Calculated properties

Formula	Symmetry	Functional	Result
tetragonal Y$_{2}$Ni$_{4}$Ge$_{3}$P	P4mm, No. 99	r2SCAN	C11 230 GPa; C12 65.5 GPa; C13 102 GPa; C33 213 GPa; C44 74.2 GPa; C66 47.8 GPa
orthorhombic Mg$_{6}$Au$_{5}$Sn intermetallic	Immm, No. 71	r2SCAN	C$_{abs}$/V of a small sphere in water (400–700 nm) 7.5 μm²/μm³; C$_{abs}$/V of a small sphere in water (700–1350 nm) 1.5 μm²/μm³
ZrN	P63/mmc	r2SCAN	zirconium 4d density of states at the Fermi energy per eV per zirconium atom 0.40; nitrogen 2p density of states at the Fermi energy per eV per nitrogen atom 0.077
tetragonal magnesium iridium indium silicide (Mg$_{2}$Ir$_{5}$InSi$_{2}$)	P4/mbm, No. 127	r2SCAN	formation energy from the elements -0.54 eV/atom
orthorhombic Y$_{3}$Au$_{4}$Al$_{2}$ intermetallic	Amm2, No. 38	r2SCAN	optical dielectric constant (real part, 633 nm) -2.4; absorptive part ε$_{2}$ of the complex permittivity for 633 nm light 18
SrCa2(PO4)2	R-3m	r2SCAN	atomic volume 11.8 Å³ per atom
orthorhombic Rh$_{2}$GeAs	Pmn2$_{1}$, No. 31	r2SCAN	rhodium 4d density of states at the Fermi energy per eV per rhodium atom 0.17; germanium 4s density of states at the Fermi energy per eV per germanium atom 0.018; germanium 4p density of states at the Fermi energy per eV per germanium atom 0.092; arsenic 4s density of states at the Fermi energy per eV per arsenic atom 0.023; arsenic 4p density of states at the Fermi energy per eV per arsenic atom 0.13
trigonal Mg$_{7}$Ag$_{2}$Ga intermetallic	P3m1, No. 156	r2SCAN	Bader volume averaged over Mg sites 8.7 Å3; Bader volume averaged over Ag sites 51.7 Å3; Bader volume averaged over Ga sites 49.7 Å3
VRh5	Cmmm	r2SCAN	width of the hyperbolic region 0.00 eV; average interband ε₂ between 800 and 2500 nm 104
tetragonal Pt$_{2}$PdIn intermetallic	P4/mmm, No. 123	r2SCAN	avg. Bader charge (Pt) -0.47 e; avg. Bader charge (Pd) -0.12 e; avg. Bader charge (In) 1.06 e
monoclinic La$_{3}$Rh$_{4}$Al$_{2}$ intermetallic	C2/m, No. 12	r2SCAN	C$_{abs}$/V of a small sphere in water (400–700 nm) 15 μm²/μm³; C$_{abs}$/V of a small sphere in water (700–1350 nm) 5.6 μm²/μm³
V4AuGeN2	P-6m2	r2SCAN	free-carrier plasma energy without interband screening 2.82 eV; minimum principal-axis bare plasma energy ħω_p,min 1.86 eV; lowest bulk plasmon energy 15.18 eV; −Re(ε)/Im(ε) at a wavelength of 633 nm 0.15; solar absorptance of an opaque sample 39 %; daylight transmission at 10 nm thickness 22 %
MgGeF4	C2	HSE06	calculated minimum direct band gap 5.67 eV; calculated SOC-corrected band gap 5.67 eV
tetragonal CrMnPd$_{6}$ intermetallic	P4/mmm, No. 123	r2SCAN	chromium electric field gradient (V$_{zz}$) 0.50 ×10²¹ V/m²; chromium electric field gradient (EFG) asymmetry parameter 0.00; magnitude of e²qQ/h at the Cr site 1.83 MHz; maximum chromium nuclear quadrupole resonance (NQR) frequency 0.916 MHz; manganese electric field gradient (V$_{zz}$) 0.07 ×10²¹ V/m²; manganese electric field gradient (EFG) asymmetry parameter 0.00
paranatrolite (Na$_{2}$Al$_{2}$Si$_{3}$O$_{10}$·3H$_{2}$O)	-	r2SCAN	B/G 1.80; longitudinal sound velocity 6.17 km s⁻¹; transverse acoustic velocity 3.49 km s⁻¹; average acoustic velocity 3.88 km s⁻¹; Debye temperature 518 K; κ$_{L}$,min 1.5 W m-1 K-1
C13H9ClOS	P21	r2SCAN+rVV10	effective mass of electrons 2.90 m0